First-principles data

## clean Co(0001) surface, surface Co atom (bonded to 9 Co, and to Cl of the adsorbate; level with the adsorbate-free surface's top heavy atom; one of 3 alike) beside the adsorbed product of the step WCl5 → WCl4* + Cl*, adsorbed at a surface density of 1.19 × 10¹⁴ per cm²
r2SCAN+rVV10 results
remark: the program warned about the relaxation's electronic state; the product may have lower forms
length of the shortest cobalt–cobalt bond: 2.41 Å
length of the longest cobalt–cobalt bond: 2.54 Å
distance from surface Co to the bonded Cl atom of the adsorbate: 2.32 Å